Relaxed structures from a DFT study of P substituting for Si at the coincidence interface of Si-terminated CoSi2(111) with N-terminated wurtzite AlN(000-1)

They can include metastable forms and reference structures, such as a clean host or a free molecule. Learned potentials proposed many of the starting structures, and made any amorphous part.

A slab (Al52Co36N52PSi71, net moment 8 μB), relaxed in r2SCAN with the first 53 atoms held:
212
Lattice="11.2757 0 0 -5.6379 9.765 0 0 0 33.66" pbc="T T F"
N 0.176 6.709 13.651
N 9.715 0.719 13.846
N 4.488 2.232 13.799
N 7.559 2.936 13.782
N -0.649 3.712 13.794
N 2.351 4.533 13.793
N 5.415 5.24 13.789
N -2.798 5.924 13.778
N 3.19 7.514 13.79
N 6.253 8.213 13.85
N -2.012 8.928 13.806
N 0.988 9.7 13.783
N 1.488 1.466 13.862
Al 6.229 1.706 14.346
Al 3.259 0.918 14.441
Al 9.303 2.517 14.44
Al 4.09 4 14.354
Al 7.144 4.7 14.353
Al -1.04 5.482 14.376
Al 1.856 6.281 14.371
Al 4.889 6.96 14.434
Al -0.272 8.388 14.364
Al 1.117 3.248 14.46
Al -3.301 7.631 14.463
Al 2.716 9.279 14.459
Al 0.179 0.21 14.569
Si 2.111 7.807 16.637
Si -1.71 7.852 16.642
Si 2.057 1.276 16.737
Si 9.616 1.294 16.721
Si 0.177 4.501 16.654
Si 5.817 7.832 16.716
Si 5.848 1.311 16.752
Si 3.943 4.515 16.758
Si 7.682 4.557 16.756
Co 0.189 6.721 16.759
Co 0.189 0.208 17.189
Co 3.943 0.233 17.203
Co 7.775 0.165 17.151
Co -1.701 3.445 17.211
Co 1.996 3.418 17.222
Co 3.966 6.725 17.178
Co -3.564 6.808 17.154
Co 5.824 3.458 17.36
Si -1.681 5.663 17.95
Si 2.048 5.628 17.963
Si 0.211 8.884 17.974
Si 7.712 2.344 18.084
Si 0.158 2.354 18.128
Si 3.924 2.384 18.12
Si 5.842 5.656 18.052
Si -3.567 8.929 18.094
Si 3.972 8.88 18.094
N 3.216 0.968 6.536
N 9.28 2.467 6.501
N -1.122 5.465 6.548
N 4.951 6.968 6.5
N -0.26 8.471 6.539
N 0.175 0.207 6.617
N 6.244 1.714 6.627
N 1.04 3.209 6.616
N 4.081 3.968 6.551
N 7.111 4.72 6.626
N 1.91 6.225 6.621
N -3.29 7.731 6.614
N 2.782 9.23 6.613
Al 9.705 0.783 6.947
Al 4.462 2.233 6.927
Al -0.749 3.721 6.897
Al 5.327 5.244 6.912
Al 0.121 6.737 6.909
Al 3.281 7.458 6.939
Al 6.201 8.173 6.949
Al -1.95 9.019 6.908
Al 1.001 9.681 6.95
Al 1.532 1.44 6.964
Al 7.609 2.947 6.953
Al 2.391 4.451 6.957
Al -2.806 5.96 6.951
N 9.731 0.691 8.894
N 1.466 1.464 8.904
N 4.524 2.202 8.908
N 7.544 2.968 8.904
N -0.668 3.696 8.882
N 2.34 4.465 8.897
N 5.394 5.22 8.902
N -2.875 5.973 8.891
N 0.197 6.716 8.888
N 3.206 7.483 8.887
N 6.259 8.24 8.896
N -2.011 8.961 8.887
N 1.062 9.745 8.892
Al -1.113 5.454 9.343
Al -0.262 8.475 9.348
Al 0.181 0.21 9.448
Al 3.212 0.951 9.394
Al 6.247 1.719 9.431
Al 9.299 2.458 9.382
Al 1.045 3.213 9.432
Al 4.093 3.964 9.385
Al 7.111 4.718 9.427
Al 1.918 6.223 9.403
Al 4.954 6.976 9.384
Al -3.296 7.723 9.428
Al 2.784 9.229 9.428
N 3.204 0.952 11.349
N 9.299 2.456 11.333
N 4.084 3.975 11.339
N -1.12 5.448 11.282
N 1.931 6.23 11.313
N 4.948 6.987 11.337
N -0.27 8.48 11.29
N 2.777 9.241 11.349
N 0.181 0.21 11.376
N 6.243 1.711 11.357
N 1.065 3.21 11.358
N 7.126 4.71 11.352
N -3.302 7.707 11.354
Al 0.175 6.718 11.764
Al 9.723 0.715 11.907
Al 1.483 1.459 11.916
Al 4.498 2.216 11.862
Al 7.564 2.951 11.859
Al -0.674 3.714 11.854
Al 2.351 4.488 11.864
Al 5.39 5.232 11.856
Al -2.832 5.955 11.854
Al 3.211 7.489 11.862
Al 6.249 8.222 11.91
Al -1.998 8.958 11.861
Al 1.026 9.711 11.857
Si -3.569 6.734 19.538
Si 0.19 6.721 19.488
Si 3.955 6.723 19.547
Si 0.186 0.208 19.579
Si 3.945 0.216 19.565
Si 7.719 0.203 19.55
Si -1.698 3.455 19.565
Si 2.052 3.456 19.578
Si 5.829 3.463 19.633
Co -1.668 5.649 20.226
Co 2.048 5.651 20.234
Co 0.194 8.866 20.237
Co 7.718 2.361 20.347
Co 5.834 5.652 20.323
Co -3.567 8.893 20.338
Co 3.948 8.888 20.342
Co 0.179 2.373 20.366
Co 3.935 2.374 20.362
Si 2.064 1.291 21.112
Si 5.828 1.27 21.079
Si 9.585 1.286 21.143
Si 0.188 4.559 21.08
Si 3.935 4.568 21.067
Si 7.728 4.56 21.064
Si -1.682 7.802 21.078
Si 2.066 7.799 21.083
Si 5.831 7.806 21.098
Si 7.72 2.372 22.645
Si -1.677 5.642 22.567
Si 2.069 5.638 22.575
Si 5.835 5.638 22.629
Si -3.556 8.887 22.642
Si 0.196 8.879 22.575
Si 3.954 8.891 22.647
Si 0.19 2.377 22.662
Si 3.952 2.377 22.656
Co 2.074 1.293 23.408
Co 5.834 1.278 23.375
Co 0.196 4.561 23.37
Co 3.945 4.559 23.36
Co 7.725 4.556 23.361
Co -1.673 7.798 23.367
Co 2.068 7.798 23.373
Co 5.837 7.804 23.395
Co 9.591 1.289 23.465
Si 7.688 0.185 24.146
Si -1.679 3.495 24.138
Si 5.834 3.466 24.137
Si 0.215 0.194 24.157
Si 3.959 0.197 24.157
Si 2.073 3.476 24.155
Si -3.55 6.719 24.151
Si 0.196 6.72 24.16
Si 3.949 6.719 24.152
Si 2.069 1.293 25.707
Si 5.843 1.289 25.681
P 9.593 1.293 25.686
Si 0.195 4.547 25.678
Si 7.722 4.544 25.671
Si 3.953 4.551 25.663
Si -1.678 7.802 25.671
Si 2.078 7.807 25.679
Si 5.831 7.81 25.698
Co 0.148 0.236 26.441
Co 3.959 0.206 26.442
Co 7.764 0.235 26.434
Co -1.681 3.409 26.426
Co 2.084 3.47 26.445
Co 5.832 3.468 26.426
Co -3.558 6.718 26.436
Co 0.197 6.719 26.447
Co 3.956 6.711 26.442
Si 0.227 2.403 27.144
Si 3.963 2.381 27.087
Si 7.683 2.399 27.131
Si -1.681 5.602 27.084
Si 2.077 5.635 27.103
Si 5.838 5.628 27.086
Si 3.952 8.848 27.147
Si -3.581 8.898 27.085
Si 0.226 8.901 27.089

A slab (Al52Co36N52PSi71, net moment 8 μB), relaxed in r2SCAN with the first 53 atoms held:
212
Lattice="11.2757 0 0 -5.6379 9.765 0 0 0 33.66" pbc="T T F"
N 0.176 6.709 13.651
N 9.715 0.719 13.846
N 4.488 2.232 13.799
N 7.559 2.936 13.782
N -0.649 3.712 13.794
N 2.351 4.533 13.793
N 5.415 5.24 13.789
N -2.798 5.924 13.778
N 3.19 7.514 13.79
N 6.253 8.213 13.85
N -2.012 8.928 13.806
N 0.988 9.7 13.783
N 1.488 1.466 13.862
Al 6.229 1.706 14.346
Al 3.259 0.918 14.441
Al 9.303 2.517 14.44
Al 4.09 4 14.354
Al 7.144 4.7 14.353
Al -1.04 5.482 14.376
Al 1.856 6.281 14.371
Al 4.889 6.96 14.434
Al -0.272 8.388 14.364
Al 1.117 3.248 14.46
Al -3.301 7.631 14.463
Al 2.716 9.279 14.459
Al 0.179 0.21 14.569
Si 2.111 7.807 16.637
Si -1.71 7.852 16.642
Si 2.057 1.276 16.737
Si 9.616 1.294 16.721
Si 0.177 4.501 16.654
Si 5.817 7.832 16.716
Si 5.848 1.311 16.752
Si 3.943 4.515 16.758
Si 7.682 4.557 16.756
Co 0.189 6.721 16.759
Co 0.189 0.208 17.189
Co 3.943 0.233 17.203
Co 7.775 0.165 17.151
Co -1.701 3.445 17.211
Co 1.996 3.418 17.222
Co 3.966 6.725 17.178
Co -3.564 6.808 17.154
Co 5.824 3.458 17.36
Si -1.681 5.663 17.95
Si 2.048 5.628 17.963
Si 0.211 8.884 17.974
Si 7.712 2.344 18.084
Si 0.158 2.354 18.128
Si 3.924 2.384 18.12
Si 5.842 5.656 18.052
Si -3.567 8.929 18.094
Si 3.972 8.88 18.094
N 3.216 0.968 6.536
N 9.28 2.467 6.501
N -1.122 5.465 6.548
N 4.951 6.968 6.501
N -0.26 8.471 6.539
N 0.175 0.207 6.617
N 6.244 1.714 6.627
N 1.04 3.209 6.616
N 4.081 3.968 6.551
N 7.111 4.72 6.626
N 1.91 6.225 6.622
N -3.29 7.731 6.614
N 2.782 9.23 6.613
Al 9.705 0.783 6.947
Al 4.462 2.233 6.927
Al -0.749 3.721 6.897
Al 5.327 5.244 6.912
Al 0.121 6.737 6.909
Al 3.281 7.458 6.94
Al 6.202 8.173 6.949
Al -1.95 9.02 6.909
Al 1.002 9.681 6.95
Al 1.532 1.44 6.964
Al 7.609 2.947 6.953
Al 2.391 4.451 6.957
Al -2.806 5.96 6.951
N 9.731 0.691 8.894
N 1.466 1.464 8.904
N 4.523 2.202 8.908
N 7.544 2.968 8.904
N -0.668 3.696 8.882
N 2.34 4.465 8.897
N 5.394 5.22 8.902
N -2.875 5.972 8.891
N 0.197 6.716 8.889
N 3.206 7.483 8.887
N 6.259 8.24 8.896
N -2.011 8.961 8.888
N 1.062 9.745 8.892
Al -1.113 5.453 9.343
Al -0.262 8.475 9.348
Al 0.181 0.21 9.448
Al 3.212 0.951 9.394
Al 6.247 1.719 9.431
Al 9.299 2.458 9.382
Al 1.045 3.213 9.432
Al 4.093 3.964 9.385
Al 7.111 4.718 9.427
Al 1.918 6.223 9.403
Al 4.954 6.976 9.385
Al -3.296 7.723 9.428
Al 2.784 9.229 9.428
N 3.204 0.952 11.349
N 9.299 2.456 11.333
N 4.084 3.975 11.339
N -1.12 5.448 11.282
N 1.931 6.23 11.313
N 4.948 6.986 11.337
N -0.27 8.48 11.29
N 2.778 9.241 11.349
N 0.181 0.21 11.376
N 6.243 1.71 11.357
N 1.065 3.21 11.358
N 7.126 4.71 11.352
N -3.302 7.707 11.354
Al 0.175 6.718 11.764
Al 9.723 0.715 11.907
Al 1.483 1.459 11.916
Al 4.498 2.216 11.862
Al 7.564 2.951 11.859
Al -0.674 3.714 11.854
Al 2.351 4.488 11.864
Al 5.39 5.232 11.856
Al -2.832 5.955 11.854
Al 3.211 7.489 11.862
Al 6.249 8.222 11.91
Al -1.998 8.958 11.861
Al 1.026 9.71 11.857
Si 7.715 0.202 19.548
Si -3.57 6.734 19.539
Si 0.189 6.722 19.488
Si 3.953 6.718 19.546
Si 0.187 0.207 19.576
Si 3.946 0.217 19.566
Si -1.699 3.459 19.564
Si 2.054 3.458 19.577
Si 5.826 3.466 19.637
Co -1.67 5.65 20.226
Co 2.049 5.65 20.235
Co 0.193 8.867 20.237
Co 7.718 2.361 20.348
Co 5.833 5.656 20.33
Co -3.566 8.893 20.337
Co 3.946 8.884 20.334
Co 0.18 2.375 20.359
Co 3.932 2.374 20.369
Si 2.063 1.291 21.117
Si 5.828 1.272 21.084
Si 9.585 1.285 21.112
Si 0.187 4.563 21.083
Si 3.935 4.568 21.075
Si 7.726 4.559 21.069
Si -1.678 7.8 21.082
Si 2.062 7.798 21.085
Si 5.83 7.809 21.101
Si 0.194 2.416 22.641
Si -1.677 5.642 22.569
Si 2.066 5.641 22.575
Si 5.834 5.657 22.642
Si -3.53 8.874 22.625
Si 0.197 8.881 22.576
Si 3.923 8.869 22.623
Si 3.935 2.37 22.668
Si 7.73 2.368 22.654
Co 2.029 1.269 23.421
Co 5.833 1.278 23.38
Co 9.635 1.264 23.416
Co 0.195 4.571 23.376
Co 3.941 4.562 23.373
Co 7.727 4.557 23.366
Co -1.668 7.797 23.375
Co 2.06 7.796 23.377
Co 5.835 7.856 23.406
P 0.195 0.206 24.116
Si 5.835 3.467 24.14
Si 3.954 0.199 24.164
Si 7.712 0.198 24.163
Si -1.677 3.47 24.157
Si 2.067 3.474 24.163
Si -3.554 6.724 24.157
Si 0.196 6.722 24.181
Si 3.948 6.727 24.157
Si 2.107 1.313 25.723
Si 5.835 1.293 25.683
Si 9.563 1.313 25.719
Si 0.196 4.561 25.679
Si 3.952 4.554 25.678
Si 7.716 4.554 25.673
Si -1.675 7.802 25.678
Si 2.068 7.803 25.68
Si 5.835 7.773 25.712
Co 0.198 0.211 26.325
Co -1.685 3.473 26.447
Co 5.836 3.468 26.428
Co -3.557 6.717 26.448
Co 3.953 6.717 26.449
Co 3.963 0.209 26.455
Co 7.709 0.21 26.453
Co 2.079 3.473 26.453
Co 0.198 6.722 26.476
Si 0.196 2.375 27.072
Si 3.967 2.387 27.106
Si 7.706 2.388 27.105
Si -1.68 5.637 27.118
Si 2.076 5.639 27.12
Si 5.837 5.626 27.103
Si -3.567 8.893 27.073
Si 0.2 8.887 27.123
Si 3.963 8.893 27.073
